Computed values

Crystal, Case, Method, Remark, Result
clean (101) facet of anatase-phase TiO2, "ordered monolayer of the thiol C4H10S (R-SH → RS* + H*, R = butyl, H* on a surface anion), 3.45 molecules per nm², 2 per cell", r2SCAN+rVV10 on rev-vdW-DF2 geometries, "this kind of calculation missed its lab check; such changes were mostly too negative; protons moved, so the layer isn't quite the equation's product", "vacuum level shift ΔE_vac on coating, excluding band bending -1.15 eV"
H-terminated Si(100)-(2×1) (one H per dimer atom), "ordered monolayer of the alkyne C12H5F17 (Si-H* + R-C≡CH → Si-CH=CHR*, R = 1H,1H,2H,2H-perfluorodecyl), 2.26 molecules per nm², 2 per cell", rev-vdW-DF2, this kind of calculation missed its lab check; such changes were mostly too negative, "vacuum level shift ΔE_vac on coating, excluding band bending 0.51 eV"
pristine (111) facet of Cu, "ordered monolayer of the phosphonic acid C12H27O3P (R-PO(OH)2 → RPO3H* + ½ H2, R = dodecyl), 5.21 molecules per nm², 2 per cell", BEEF-vdW on rev-vdW-DF2 geometries, this kind of calculation missed its lab check; such changes were mostly too negative, WF shift vs. uncoated substrate -0.91 eV
bare Cu2O(111) surface, "ordered monolayer of C6H6O (R-OH → RO* + H*, R = phenyl, H* on a surface anion), 4.84 molecules per nm², 3 per cell", BEEF-vdW on rev-vdW-DF2 geometries, "this kind of calculation missed its lab check; such changes were mostly too negative; a non-stoichiometric surface may be more stable; not every molecule is bonded to the surface; protons moved, so the layer isn't quite the equation's product; includes a rearrangement of the surface", "vacuum level shift ΔE_vac on coating, excluding band bending -0.23 eV"
bare α-Al2O3(0001), "ordered monolayer of the thiol C2H6S (R-SH → RS* + H*, R = ethyl, H* on a surface anion), 3.41 molecules per nm², 2 per cell", optB88-vdW on rev-vdW-DF2 geometries, this kind of calculation missed its lab check; such changes were mostly too negative, "vacuum level shift ΔE_vac on coating, excluding band bending 1.12 eV"
pristine (0001) facet of Ru, "ordered monolayer of the thiol C12H26S (R-SH → RS* + ½ H2, R = dodecyl), 5.29 molecules per nm², 1 per cell", rev-vdW-DF2, this kind of calculation missed its lab check; such changes were mostly too negative, WF shift vs. uncoated substrate -2.48 eV
pristine (0001) facet of Co, "ordered monolayer of the phosphonic acid C4H11O3P (R-PO(OH)2 → RPO3H* + ½ H2, R = butyl), 3.17 molecules per nm², 1 per cell", r2SCAN+rVV10 on rev-vdW-DF2 geometries, this kind of calculation missed its lab check; such changes were mostly too negative, WF shift vs. uncoated substrate -2.00 eV
pristine (110) facet of W, "ordered monolayer of the phosphonic acid C2H7O3P (R-PO(OH)2 → RPO3H* + ½ H2, R = ethyl), 4.04 molecules per nm², 2 per cell", optB88-vdW on rev-vdW-DF2 geometries, this kind of calculation missed its lab check; such changes were mostly too negative; noisy by about 0.05 eV, WF shift vs. uncoated substrate -2.96 eV